Computed values

Q: What does HSE06 hybrid DFT give for spinel Mg2VO4?
A: The highest spin magnetic moment among all atomic sites is 0.958 μ_B.

Task: estimate the HLE16 result for FeBi2F8 (C2/m).
Answer: highest spin magnetic moment among all atomic sites 3.738 μ_B

Q: What does DFT (PBEsol) give for a (010) surface slab of Cr2O3 (chromia) (thickness ~8 Å, Al replacing the outermost Cr atoms)?
A: The highest spin magnetic moment among all atomic sites is 2.382 μ_B.

Q: What does N12 give for VNbO4 (110) (C2/m, No. 12) (11.0 Å thick film)?
A: The highest spin magnetic moment among all atomic sites is 1.754 μ_B.

Q: What does r2SCAN meta-GGA give for a neutral Cr antisite on the Pt site in CrPt2Al (P4/mmm, No. 123) (cell size N_atoms = 32)?
A: The highest spin magnetic moment among all atomic sites is 3.473 μ_B.

Q: What does r2SCAN+rVV10 give for a neutral I self-interstitial in CsCaI3 (cesium calcium iodide) (R-3c, No. 167) (cell size N_atoms = 30) (remark: doubtful: the cell, or its vacuum, may be too small for this result)?
A: The highest spin magnetic moment among all atomic sites is 0.404 μ_B.

Task: estimate the mBEEF result for cubic cesium sodium iron chloride (110) (14.5 Å thick film).
Answer: highest spin magnetic moment among all atomic sites 4.041 μ_B

Q: What does r2SCAN+rVV10 give for ReOCl4 (I4)?
A: The highest spin magnetic moment among all atomic sites is 0.384 μ_B.